Simulation summary

polar orthorhombic (Pca21) ZrO2 with Mg on 3.12% of the cation sites and Mo on 3.12% of the cation sites, stress-free, one quasi-random Zr30MgMoO64 cell, uniform polarization reversal with oxygen crossing the cation planes, through Pbcm; HSE06 on r²SCAN+rVV10 geometries (remark: not checked against measurements); polarization reversal barrier 157.9 meV per formula unit
Mg-doped polar orthorhombic (Pca2_1) ZrO₂ with Mg on 3.12% of cation sites, compensating vacancies on 1.56% and uncompensated vacancies on 1.56% of the O sites, zero stress, single Zr₃₁MgO₆₂ SQS, homogeneous polarization switching via the tetragonal phase; DFT-LDA (remark: not checked against measurements); polarization reversal barrier 35.1 meV per formula unit; energy difference between the reversed and initial states at fixed dopant positions 15.6 meV per formula unit; ½ΔP on switching, c-axis component 52.1 μC/cm2
polar o-HfO₂ with 6.25% of the cations replaced by Ti, ε = +1% (biaxial), (001) film, Hf₃₀Ti₂O₆₄ SQS supercell, uniform P reversal, oxygen moving across the cation planes via a Pbcm structure; r2SCAN meta-GGA (remark: not checked against measurements); polarization reversal barrier 178.1 meV per formula unit; energy difference between the reversed and initial states at fixed dopant positions 0.1 meV per formula unit; ½ΔP on switching, c-axis component 73.7 μC/cm2
polar orthorhombic (Pca21) HfO₂ with La on 6.25% of the cation sites and Ta on 6.25% of the cation sites, (001) film, in-plane biaxial strain +2%, a single quasi-random Hf₂₈La₂Ta₂O₆₄ configuration, best (lowest) unconstrained path found for reversing P in 32 f.u.; r2SCAN meta-GGA (remark: not checked against measurements; the path passes a structure below both polar states); polarization reversal barrier 1.5 meV per formula unit
wurtzite AlN with 8.33% Sr and 8.33% Sn on the cation sublattice, zero stress, single Al₄₀Sr₄Sn₄N₄₈ SQS, lowest-energy unconstrained switching path found, 48 f.u. reversed; r2SCAN meta-GGA (remark: not checked against measurements); polarization reversal barrier 66.5 meV per formula unit
Mg-doped polar orthorhombic (Pca2_1) HfO₂ with Mg on 3.12% of cation sites, compensating vacancies on 1.56% and uncompensated vacancies on 1.56% of the O sites, zero stress, single Hf₃₁MgO₆₂ SQS, homogeneous polarization switching via the tetragonal phase; r2SCAN meta-GGA (remark: not checked against measurements); polarization reversal barrier 73.3 meV per formula unit; energy difference between the reversed and initial states at fixed dopant positions 18.7 meV per formula unit; ½ΔP on switching, c-axis component 48.4 μC/cm2
wurtzite GaN with Li on 12.5% of the cation sites and Si on 25% of the cation sites, stress-free, one quasi-random Ga30Si12Li6N48 cell, uniform polarization reversal through the layered hexagonal structure; r²SCAN+rVV10 (remark: not checked against measurements); polarization reversal barrier 414.3 meV per formula unit; energy difference between the reversed and initial states at fixed dopant positions 0.4 meV per formula unit; ½ΔP on switching, c-axis component 140.2 μC/cm2
polar orthorhombic (Pca21) ZrO₂ with Ca on 6.25% of the cation sites and Mo on 6.25% of the cation sites, zero stress, single Zr₂₈Ca₂Mo₂O₆₄ SQS, lowest-energy unconstrained switching path found, 32 f.u. reversed; DFT-LDA (remark: not checked against measurements; the path passes a structure below both polar states; its saddle is one of uniform reversal); polarization reversal barrier 12.7 meV per formula unit